Calculated properties

r2SCAN gives an In atom (bonded to 6 O; to 5 O without the defect; 2.67 Å from the defect) at interstitial H (charge +1; as a hydroxyl; nearest metals Zn at 2.4 Å, In at 2.7 Å, In at 2.7 Å, In at 2.8 Å and Zn at 2.9 Å) in amorphous In-Ga-Zn oxide (In:Ga:Zn = 2:1:2) (remark: such values missed their lab check, which had only other elements; a learned potential made the glass) a quadrupole coupling C_Q of ¹¹⁵In of 197 MHz and a field-gradient asymmetry η of 0.83.
HSE06 ΔSCF on r²SCAN+rVV10 geometries predicts that a C atom (bonded to 3 H and C) of adsorbed Pt(MeCp)Me3 (with a ligand detached from its metal) on clean AlN(10-10) (coverage 1.08 per nm²) (remark: not checked against measurements; partly dissociated, with a bond stretched by over 18%) has a core-level C 1s binding-energy shift (relative to C bonded to 3 H and C in gaseous Pt(MeCp)Me3) of -0.70 eV.
HSE06 on r²SCAN geometries predicts that an O atom (bonded to 1 In and 3 Zn; 3.11 Å from the defect) at interstitial H (charge -1; as H on metal; nearest metals Zn at 1.6 Å, Zn at 1.7 Å, In at 3.1 Å, In at 3.4 Å and Zn at 3.4 Å) in amorphous In-Ga-Zn oxide (In:Ga:Zn = 5:1:6) (remark: such values missed their lab check; a learned potential made the glass; usually not the lowest form at this charge; includes a lasting rearrangement of the glass) has a quadrupole coupling C_Q of ¹⁷O of -1.13 MHz.
HSE06 predicts that C_O + H near the a-Al2O3/bixbyite-In2O3(001) interface (6.2 Å into the bixbyite In2O3 from interface 1) (remark: one site in one model; a metastable level; includes a wider rearrangement of the stack; an unsure charge correction; this method missed its lab check) has a transition level above valence band of bixbyite In2O3 (+4/+3) of 1.12 eV.